Calculated properties

Q: What does Boltzmann equation in PET-OMat, on a structure that the potential relaxed and DFT didn't give for orthorhombic Ti5Sn in Cmmm (temperature: 300) (remark: without scattering by electrons or spins; metallic, and in good metals electrons carry most of the heat; the lattice part leaves out scattering by electrons, so may be too high)?
A: The lattice contribution to the thermal conductivity along b at 300 K (Boltzmann transport, ML interatomic potential) is 3.49 W/(m·K) and the lattice contribution to the c-axis thermal conductivity at 300 K from Boltzmann transport theory with a machine learning potential (MLP) is 6.90 W/(m·K).